Computed values

DFT-LDA run on In5Rh6Ta (Cmmm, No. 65) finished: bulk modulus B0 = 198 GPa
PBEsol+DMFT at 600 K, paramagnetic, with an assumed rate for phonons run on CaCu3Mn2O12Ru2 (C2/m, No. 12) finished: DMFT-calculated specific electrical resistance at 600 K = 372 μΩ-cm, Seebeck coefficient S at T = 600 K from dynamical mean-field theory = -9.2 μV K⁻¹
r²SCAN run on Au3Zn (Cmce) finished: rms group velocity of electrons at the Fermi energy = 8.99 10⁵ m/s, intraband plasma frequency for a-axis polarisation = 4.86 eV, b-axis plasma energy ħω_p = 5.18 eV, intraband plasma frequency for c-axis polarisation = 5.16 eV
r2SCANh run on ABW-type LiZnAsO4·H2O finished: ε∞ = 2.55, frequency of the softest optical mode at the Brillouin-zone center = 43 cm⁻¹, highest optical phonon frequency for q → 0 including the nonanalytic term = 3751 cm⁻¹